Q: What does DFT-HSE06 give for hexagonal ordered SnTa0.5Nb0.5Se2 (space group P-6m2, No. 187)?
A: The theoretical band gap is 0.00 eV.

Q: What does DFT-r2SCAN give for hexagonal Sc6MnSb2 (space group P-62m, No. 189)?
A: The quadrupole coupling size (Sb) is 20.8 MHz and the highest NQR line (Sb) is 6.24 MHz.

Q: What does DFT-HSE06 give for orthorhombic CoRuIr2O8 (space group Cmmm, No. 65)?
A: The theoretical least direct gap is 0.54 eV.

Task: estimate the r2SCAN+rVV10 result for La4Ni4Bi3Sb5 (space group P-4m2).
Answer: states at the Fermi level 0.63 per eV per atom

Task: estimate the r2SCAN+rVV10 result for orthorhombic Ca2LaCuSe4 (space group Cmcm, No. 63).
Answer: band centre from the valence band top (filled shells, Se 4p) -2.54 eV

Task: estimate the DFT-r2SCAN result for orthorhombic ZrPd6In5 (space group Immm, No. 71).
Answer: mean Bader charge (Zr) 1.74 e, mean Bader charge (Pd) -0.73 e and mean Bader charge (In) 0.53 e

Q: What does DFT-r2SCAN give for rhombohedral YIr3Si7 (space group R-3c, No. 167)?
A: The colour CIELAB (L*) is 73, the colour CIELAB (a*) is 1, the colour CIELAB (b*) is -2 and the colour CIELAB (C*) is 2.

Q: What does DFT-r2SCAN give for cubic Ca3AuO (space group Pm-3m, No. 221)?
A: The field gradient Vzz (Ca) is -4.28 ×10²¹ V/m², the field gradient's asymmetry (Ca) is 0.00, the quadrupole coupling size (Ca) is 4.22 MHz, the highest NQR line (Ca) is 0.904 MHz, the field gradient Vzz (Au) is 0.00 ×10²¹ V/m² and the field gradient Vzz (O) is 0.00 ×10²¹ V/m².

Task: estimate the DFT-r2SCAN result for orthorhombic CsLiCeO3 (space group Cmcm, No. 63).
Answer: electron mass (along a) 15 m_e and electron mass (along c) 26 m_e

Task: estimate the DFT-r2SCAN result for orthorhombic HfMo (space group Imma, No. 74).
Answer: quadrupole coupling size (Mo) 1.53 MHz and highest NQR line (Mo) 0.433 MHz

Task: estimate the r2SCAN+U result for monoclinic K2Mn3V2O8(OH)2 (space group C2/m, No. 12).
Answer: electrons per atom (filled shells, K 3p) 6.0, band centre from the valence band top (filled shells, K 3p) -12.97 eV, electrons per atom (filled shells, Mn 3d) 5.1, band centre from the valence band top (filled shells, Mn 3d) -2.54 eV, electrons per atom (filled shells, V 3d) 2.9 and band centre from the valence band top (filled shells, V 3d) -4.51 eV

Q: What does r2SCAN shifted to the HSE06 gap give for monoclinic Li3DyY2S6 (space group C2/m, No. 12) (remark: 4f levels left out)?
A: The onset of direct absorption at 1 per μm is 3.91 eV, the theoretical onset above band gap is 1.03 eV, the onset of direct absorption at 10 per μm is 3.96 eV, the direct absorption at 589 nm is 0.00 per μm and the efficiency of an ideal solar cell 0.5 μm thick by direct absorption is 0.1 %.

Q: What does r2SCAN+U give for Y2Co2O7 (space group R-3)?
A: The electron mass (in the ab plane) is 1.1 m_e and the electron mass (along c) is 0.77 m_e.

Q: What does r2SCAN shifted to the HSE06 gap give for KGd(CO3)2 (space group C2/c)?
A: The onset of direct absorption at 1 per μm is 6.23 eV, the theoretical onset above band gap is 0.09 eV, the onset of direct absorption at 10 per μm is 7.45 eV, the direct absorption at 589 nm is 0.00 per μm and the efficiency of an ideal solar cell 0.5 μm thick by direct absorption is 0.0 %.

Q: What does r2SCAN+rVV10 give for monoclinic C17H14BFN2O2 (space group P21, No. 4)?
A: The electron density of states mass is 13 m_e, the effective density of conduction states at 300 K is 1.1e+21 per cm³, the distance to the next conduction band is 0.00 eV, the hole mass is 4.9 m_e, the hole density of states mass is 5.9 m_e and the effective density of valence states at 300 K is 3.6e+20 per cm³.

Task: estimate the r2SCAN+rVV10 result for RbMnScSe3 (space group Cmcm).
Answer: energy above hull 8 meV/atom, cohesive energy 4.34 eV/atom and density 4.42 g/cm³